DFT results

monoclinic ZrO₂, Sb incorporated on the Zr sublattice, charge 0, spin 1/2, about C1 symmetry, nucleus: Zr with 7 O at 2.05 to 2.28 Å, 3.89 Å from the atom with the most spin by r²SCAN on HSE06 geometries (remark: this charge is never the stable one; the isotropic part is numerically unsure by about 3 MHz; the isotropic part lacks core polarization; in a test radical the isotropic part was over 25% off the all-electron value) → ⁹¹Zr isotropic hyperfine coupling constant -4.83 MHz
ZrHfO₄ (No. 7), complex of an O-site vacancy and Al incorporated on the Zr sublattice, polar orthorhombic phase, Hf and Zr in alternate (001) planes, charge +2, spin 1/2, on the O site with 2 Hf and 2 Zr at a mean 2.19 Å, about C1 symmetry, nucleus: Zr with 7 O at 2.04 to 2.51 Å, 2.51 Å from the atom with the most spin by DD-PBE0 on HSE06 geometries (remark: the isotropic part is numerically unsure by about 3 MHz; the isotropic part lacks core polarization) → ⁹¹Zr isotropic hyperfine coupling constant 4.31 MHz